First-principles data

SiMe3(NMe2) adsorbed on bare Cu(110) (coverage 0.93 per nm², intact) was studied in r2SCAN+rVV10, where its shortest N(adsorbate)-Cu(surface) bond length equals 2.15 Å, its maximum change in Si–N bond length upon adsorption equals 0.070 Å, its maximum change in C–N bond length upon adsorption equals 0.031 Å and its maximum change in Si–C bond length upon adsorption equals -0.011 Å.